{"formula": "rhombohedral TaBi2NaO6", "sg": "#146", "xc": "r2SCAN+D3(BJ)-ATM", "⟨ε_∞⟩": 5.060, "n_avg (long-wavelength limit, mean over directions)": 2.249, "signed birefringence (n_ε − n_ω)": -0.106}